Simulation summary

With MACE-MPA-0 (machine-learned potential), we obtain for BaO4Sn3 (P-62c, no. 190) a min. optical phonon freq. at Γ (imag. as negative) of 50.79 cm-1.
Calculations on CuHfMgO4 (Imma, no. 74) with MACE-MPA-0 (machine-learned potential) yield a min. optical phonon freq. at Γ (imag. as negative) of 59.90 cm-1.
With optPBE-vdW, we obtain for Cr2U (Fd-3m, no. 227) a min. optical phonon freq. at Γ (imag. as negative) of 69.71 cm-1.
With PET-MAD-S 1.6 (machine-learned potential), we obtain for Cu3TaTi2 (Cmmm, no. 65) a min. optical phonon freq. at Γ (imag. as negative) of 114.3 cm-1.